| Formula | Symmetry | Case | Method | Remark | Log10 of the permeability in atoms/(m s) (100 °C) | Log10 of the permeability in atoms/(m s) (400 °C) | Log10 of the permeability in atoms/(m s) (800 °C) |
|---|---|---|---|---|---|---|---|
| Ta | P42/mnm | H hopping between interstitial positions, no tunneling, in the fastest direction, nearly isotropic, under 1 bar of H2, as if the solution stayed dilute and no compound formed | r2SCAN + harmonic transition-state theory | this method missed its lab check on activation energies; beyond the dilute limit, so only a formal value | 20.2 | 19.6 | 19.2 |
| Au | Fm-3m | B migration by the interstitial mechanism, under 1 bar each of B2H6 and H2, as if the solution stayed dilute and no compound formed | r2SCAN + harmonic transition-state theory | this method missed its lab check on diffusivities | -5.1 | 9.7 | 16.7 |
| Mo3Si | Pm-3n | Cl migration by the interstitial mechanism, under 1 bar of Cl2, as if the solution stayed dilute and no compound formed | r2SCAN+rVV10 + harmonic transition-state theory on rescaled r2SCAN geometries and vibrations | not checked against measurements; one hop wasn't confirmed by a DFT saddle, so a barrier may be higher | -88.5 | -41.3 | -19.4 |
| RhSi | Pnma | Br hopping between interstitial positions, at rest Br takes a site of Si and pushes that atom out, in the fastest direction, along [010], under 1 bar each of HBr and H2, as if the solution stayed dilute and no compound formed | r2SCAN + harmonic transition-state theory | not checked against measurements; the lowest interstitial has a host atom off its site, which may take a high barrier to reach; the small cell strains the interstitial, raising its energy; the small cell strains the saddle, raising its energy; a lower path may have been missed | -95.1 | -45.1 | -21.9 |
| NbC | Fm-3m | N migration by the interstitial mechanism, under 1 bar each of NH3 and H2, as if the solution stayed dilute and no compound formed | RPBE + harmonic transition-state theory on rescaled r2SCAN geometries and vibrations | not checked against measurements; the defect's cell may have distorted, which slightly raises its energy; the barrier differs much at the rougher settings that chose the path | -51.7 | -18.0 | -2.2 |
| Ni3Al | Pm-3m | S hopping between interstitial positions, under 1 bar of S2, as if the solution stayed dilute and no compound formed | RPBE + harmonic transition-state theory on rescaled r2SCAN geometries and vibrations | not checked against measurements; run without spin, though r2SCAN would give the crystal moments | -13.7 | 0.3 | 6.9 |
| Ni3Si | Pm-3m | Br hopping between interstitial positions, at rest Br takes a site of Si and pushes that atom out, under 1 bar each of HBr and H2, as if the solution stayed dilute and no compound formed | RPBE + harmonic transition-state theory on rescaled r2SCAN geometries and vibrations | not checked against measurements; the small cell strains the interstitial, raising its energy; the small cell strains the saddle, raising its energy; one saddle of the network is mostly a move of host atoms, with an assumed prefactor; reaching this path from the most stable site may cost more | -94.1 | -44.6 | -21.6 |
| TiAlN2 | I41/amd | Br migration by the interstitial mechanism, at rest Br takes a site of N and pushes that atom out, in the fastest direction, within the (001) plane, under 1 bar each of HBr and H2, as if the solution stayed dilute and no compound formed | PBEsol + harmonic transition-state theory on rescaled r2SCAN geometries and vibrations | not checked against measurements; the small cell strains the interstitial, raising its energy; the small cell strains the saddle, raising its energy; one saddle of the network is mostly a move of host atoms, with an assumed prefactor; a lower path may have been missed | -172.4 | -88.4 | -49.4 |
| Co | P63/mmc | He hopping between interstitial positions, ferromagnetic, in the fastest direction, along [001], under 1 bar of He, as if the solution stayed dilute and no compound formed | RPBE + harmonic transition-state theory | not checked against measurements; rough, as the barrier is comparable to kT | -48.6 | -19.7 | -6.3 |
| Pd | Fm-3m | Ar hopping between interstitial positions, at rest Ar takes a site of Pd and pushes that atom out, under 1 bar of Ar, as if the solution stayed dilute and no compound formed | r2SCAN+rVV10 + harmonic transition-state theory on rescaled r2SCAN geometries and vibrations | not checked against measurements; run without spin, though r2SCAN would give the crystal moments; the small cell strains the interstitial, raising its energy; the small cell strains the saddle, raising its energy; a lower path may have been missed; reaching this path from the most stable site may cost more | -101.7 | -49.2 | -24.9 |
| HfN | Fm-3m | Br hopping between interstitial positions, at rest Br takes a site of N and pushes that atom out, under 1 bar each of HBr and H2, as if the solution stayed dilute and no compound formed | PBEsol + harmonic transition-state theory on rescaled r2SCAN geometries and vibrations | not checked against measurements; the small cell strains the interstitial, raising its energy; the small cell strains the saddle, raising its energy | -161.6 | -82.2 | -45.2 |
| W2C | P-31m | Cl hopping between interstitial positions, in the fastest direction, within the (001) plane, under 1 bar of Cl2, as if the solution stayed dilute and no compound formed | r2SCAN + harmonic transition-state theory | not checked against measurements; reaching this path from the most stable site may cost more | -71.7 | -32.2 | -13.8 |
| Ti | P63/mmc | P hopping between interstitial positions, in the fastest direction, within the (001) plane, under 1 bar of P2, as if the solution stayed dilute and no compound formed | r2SCAN + harmonic transition-state theory | not checked against measurements; reaching this path from the most stable site may cost more; beyond the dilute limit, so only a formal value | 36.1 | 28.2 | 24.5 |
| RuSi | Pm-3m | I hopping between interstitial positions, at rest I takes a site of Si and pushes that atom out, under 1 bar of I2, as if the solution stayed dilute and no compound formed | RPBE + harmonic transition-state theory on rescaled r2SCAN geometries and vibrations | not checked against measurements; the small cell strains the interstitial, raising its energy; the small cell strains the saddle, raising its energy; one saddle of the network is mostly a move of host atoms, with an assumed prefactor | -162.6 | -82.4 | -45.2 |
| MoSi2 | I4/mmm | F hopping between interstitial positions, in the fastest direction, within the (001) plane, under 1 bar of F2, as if the solution stayed dilute and no compound formed | r2SCAN+rVV10 + harmonic transition-state theory on rescaled r2SCAN geometries and vibrations | not checked against measurements | -20.7 | -3.3 | 4.8 |
| Ta4N5 | I4/m | O hopping between interstitial positions, in the fastest direction, along [001], under 1 bar of O2, as if the solution stayed dilute and no compound formed | PBEsol + harmonic transition-state theory on rescaled r2SCAN geometries and vibrations | not checked against measurements | -22.0 | -4.4 | 3.9 |
| MoN | Pnma | B hopping between interstitial positions, at rest B takes a site of N and pushes that atom out, in the fastest direction, along [001], under 1 bar each of B2H6 and H2, as if the solution stayed dilute and no compound formed | r2SCAN+rVV10 + harmonic transition-state theory on rescaled r2SCAN geometries and vibrations | not checked against measurements; the defect's cell may have distorted, which slightly raises its energy | -33.3 | -6.0 | 6.7 |
| ZrN | Fm-3m | S hopping between interstitial positions, at rest S takes a site of N and pushes that atom out, under 1 bar of S2, as if the solution stayed dilute and no compound formed | r2SCAN+rVV10 + harmonic transition-state theory on rescaled r2SCAN geometries and vibrations | not checked against measurements; the lowest interstitial has a host atom off its site, which may take a high barrier to reach; in the undisturbed crystal it would dissolve less, bind to vacancies much more strongly and perhaps move faster; the small cell strains the interstitial, raising its energy; the small cell strains the saddle, raising its energy; a lower path may have been missed | -88.3 | -41.2 | -19.4 |
| TiSi2 | Cmcm | He hopping between interstitial positions, in the fastest direction, along [001], under 1 bar of He, as if the solution stayed dilute and no compound formed | r2SCAN + harmonic transition-state theory | not checked against measurements; the barrier within one plane is at rougher settings; reaching this path from the most stable site may cost more | -51.5 | -21.6 | -7.7 |
| Ni2Al3 | P-3m1 | Cl hopping between interstitial positions, in the fastest direction, within the (001) plane, under 1 bar each of HCl and H2, as if the solution stayed dilute and no compound formed | r2SCAN+rVV10 + harmonic transition-state theory on rescaled r2SCAN geometries and vibrations | not checked against measurements; the lowest interstitial has a host atom off its site, which may take a high barrier to reach; in the undisturbed crystal it would dissolve less, bind to vacancies much more strongly and perhaps move faster; one hop wasn't confirmed by a DFT saddle, so a barrier may be higher; reaching this path from the most stable site may cost more | -35.0 | -11.6 | -0.7 |
| NiSi2 | Fm-3m | He hopping between interstitial positions, on the way He takes a site of Si and pushes that atom out, under 1 bar of He, as if the solution stayed dilute and no compound formed | r2SCAN + harmonic transition-state theory | not checked against measurements; a lower path may have been missed | -53.6 | -22.3 | -7.7 |
| Ta2C | P-3m1 | O hopping between interstitial positions, in the fastest direction, within the (001) plane, under 1 bar each of H2O and H2, as if the solution stayed dilute and no compound formed | RPBE + harmonic transition-state theory on rescaled r2SCAN geometries and vibrations | not checked against measurements; one saddle of the network is mostly a move of host atoms, with an assumed prefactor | -8.7 | 4.1 | 10.2 |
| VSi2 | P6222 | P migration by the interstitial mechanism, on the way P takes a site of Si and pushes that atom out, in the fastest direction, along [001], under 1 bar each of PH3 and H2, as if the solution stayed dilute and no compound formed | PBEsol + harmonic transition-state theory on rescaled r2SCAN geometries and vibrations | not checked against measurements; one saddle of the network is mostly a move of host atoms, with an assumed prefactor; a lower path may have been missed | -45.8 | -15.1 | -0.9 |
| NbAl3 | I4/mmm | S hopping between interstitial positions, in the fastest direction, nearly isotropic, under 1 bar each of H2S and H2, as if the solution stayed dilute and no compound formed | r2SCAN + harmonic transition-state theory | not checked against measurements; reaching this path from the most stable site may cost more | -49.2 | -18.4 | -3.9 |